DFT results

Ni3Bi4(001) slab (space group C2/m, #12), 5.4 Å thick film
functional: DFT-PBEsol
mean nearest-neighbour distance: 2.618 angstrom
slab thickness between the outermost nuclei: 3.517 angstrom
shortest nearest-neighbor distance: 2.527 angstrom